Calculated properties

tetragonal CsPbBr2Cl (#123) was studied in HSE06@PBE, where its calculated band gap equals 2.2 eV. Experiment gives CsPbBr2Cl (phase not stated) a band gap of 2.57 eV (polycrystal).

Within PBE+D3(BJ), a 2D form of monoclinic BiSbTe3 (#10) (1-layer) is found to have a calculated band gap of 0.9 eV.